Task: estimate the r2SCAN+D4 result for AgCu9 (100) (C2/m) (16.2 Å thick film).
Answer: density of states within about 0.2 eV of the Fermi level 0.254 states/eV per atom

Task: estimate the v2-sregTM result for a (10-10) film of RhIn2 (about 13 Å thick, with Al for the outermost In).
Answer: density of states within about 0.2 eV of the Fermi level 0.425 states/eV per atom

Task: estimate the r2SCAN result for the (100) surface of TiPd7 (I4/mmm) (9.7 Å film).
Answer: density of states within about 0.2 eV of the Fermi level 0.698 states/eV per atom

Task: estimate the vdW-DF3-opt1 result for HfPd5In4 (110) (P4/mmm) (9.4 Å thick film) (remark: doubtful).
Answer: density of states within about 0.2 eV of the Fermi level 0.433 states/eV per atom

Task: estimate the HSE06 result for Ag7In6 (10-11) (R-3m) (4.8 Å thick film).
Answer: density of states within about 0.2 eV of the Fermi level 0.396 states/eV per atom

Q: What does r2SCAN give for MgRuCoSi (F-43m)?
A: The density of states within about 0.2 eV of the Fermi level is 0.393 states/eV per atom and the mean Fermi velocity is 5.867 10⁵ m/s.

Task: estimate the r2SCAN+rVV10+SOC result for the (110) surface of IrPtGe4 (I41/amd) (8.4 Å film) (remark: doubtful).
Answer: density of states within about 0.2 eV of the Fermi level 0.441 states/eV per atom

Task: estimate the SOGGA result for Nb2FeGa3 (10-10) (P63/mmc) (8.7 Å thick film).
Answer: density of states within about 0.2 eV of the Fermi level 0.686 states/eV per atom

Q: What does r2SCAN give for Ti8C2N (001) (C2/m) (9.0 Å thick film)?
A: The density of states within about 0.2 eV of the Fermi level is 1.094 states/eV per atom.

Q: What does WC give for SrYPt2P2 (11-20) (P-3m1) (8.2 Å thick film)?
A: The density of states within about 0.2 eV of the Fermi level is 0.624 states/eV per atom.

Task: estimate the rMS-RPBEl result for the (110) surface of Zr2NbIn (P4/mmm) (7.5 Å film).
Answer: density of states within about 0.2 eV of the Fermi level 1.167 states/eV per atom

Q: What does SG4 give for Ca2RuZn6 (0001) (P-3m1) (5.8 Å thick film)?
A: The density of states within about 0.2 eV of the Fermi level is 0.594 states/eV per atom.

Q: What does PBEsol give for the (110) surface of Ba8Ca (I4/mmm) (9.0 Å film)?
A: The density of states within about 0.2 eV of the Fermi level is 1.755 states/eV per atom.

Task: estimate the HSE06 result for Ni7Zn3 (C2/m).
Answer: density of states within about 0.2 eV of the Fermi level 0.282 states/eV per atom, spin polarisation near the Fermi level -31.03 % and largest spin moment on one atom 0.835 μB

Task: estimate the r2SCAN+D3(BJ)+SOC result for Ta (0001) (P63/mmc) (13.7 Å thick film).
Answer: density of states within about 0.2 eV of the Fermi level 0.926 states/eV per atom

Task: estimate the PBEsol result for YCu4As2 (100) (P42/mnm) (3.7 Å thick film).
Answer: density of states within about 0.2 eV of the Fermi level 0.450 states/eV per atom

Q: What does PBEsol give for a (0001) surface slab of Ir2In3 (approx. thickness 11 Å, Cd instead of the outermost In)?
A: The density of states within about 0.2 eV of the Fermi level is 0.453 states/eV per atom.

Q: What does HSE06 give for a (110) film of FeSi (about 14 Å thick, with Ru for the outermost Fe)?
A: The density of states within about 0.2 eV of the Fermi level is 0.153 states/eV per atom.

Task: estimate the BEEF-vdW result for SrFeCoSi2 (I-4m2).
Answer: density of states within about 0.2 eV of the Fermi level 0.612 states/eV per atom

Q: What does r2SCAN give for Sr2Zn2GeSn (11-20) (P-6m2) (6.7 Å thick film)?
A: The density of states within about 0.2 eV of the Fermi level is 0.416 states/eV per atom.

Task: estimate the r2SCAN+D3(BJ) result for a 2D sheet of NiTe (R3m) (number of layers: 3).
Answer: density of states within about 0.2 eV of the Fermi level 0.699 states/eV per atom

Task: estimate the r2SCAN result for La2CuAl6Si4 (10-11) (R-3m) (7.2 Å thick film).
Answer: density of states within about 0.2 eV of the Fermi level 0.306 states/eV per atom

Task: estimate the HSE12s result for Hf2WTiC4 (11-20) (R3m) (6.3 Å thick film).
Answer: density of states within about 0.2 eV of the Fermi level 0.269 states/eV per atom

Q: What does vdW-DF3-opt2 give for the (11-20) surface of Mg6Pd2Cu (P-3m1) (9.1 Å film) (remark: doubtful)?
A: The density of states within about 0.2 eV of the Fermi level is 0.392 states/eV per atom.

Task: estimate the HSE06 result for Ti8In (001) (I4/mmm) (3.9 Å thick film).
Answer: density of states within about 0.2 eV of the Fermi level 0.536 states/eV per atom

Task: estimate the r2SCAN result for ZrNiGe (P63mc).
Answer: density of states within about 0.2 eV of the Fermi level 0.249 states/eV per atom

Task: estimate the r2SCAN result for RhCo (101) (P4/mmm) (10.5 Å thick film).
Answer: density of states within about 0.2 eV of the Fermi level 0.860 states/eV per atom, spin polarisation near the Fermi level -57.36 % and largest spin moment on one atom 2.255 μB

Task: estimate the PBEsol+SOC result for Ta2VFe3 (10-10) (P63/mmc) (4.2 Å thick film) (remark: doubtful).
Answer: density of states within about 0.2 eV of the Fermi level 1.682 states/eV per atom, largest spin moment on one atom 1.917 μB and largest orbital moment on one atom, in size 0.093 μB

Q: What does r2SCAN give for a (10-10) surface slab of Hf2Ni4ZnGa (approx. thickness 10 Å, Pt instead of the outermost Ni) (remark: doubtful)?
A: The density of states within about 0.2 eV of the Fermi level is 0.425 states/eV per atom.

Task: estimate the r2SCAN+D3(BJ)-ATM result for HfTi2Sb (001) (Cmcm) (7.8 Å thick film).
Answer: density of states within about 0.2 eV of the Fermi level 1.211 states/eV per atom

Task: estimate the HSE06 result for the (110) surface of TbPd2Sn (Fm-3m) (4.7 Å film).
Answer: density of states within about 0.2 eV of the Fermi level 0.463 states/eV per atom, spin polarisation near the Fermi level 9.51 % and largest spin moment on one atom 6.055 μB

Task: estimate the HSE06 result for PdAu2In (100) (I-4m2) (6.2 Å thick film) (remark: doubtful).
Answer: density of states within about 0.2 eV of the Fermi level 0.342 states/eV per atom